Calculations on ThZrTiO₆ in #8 (-0.8% strain applied along the [100] axis) with HSE yield a distance from thorium to the furthest atom in its first coordination sphere of 2.356 Å and an average Poisson strain of 0.276 %.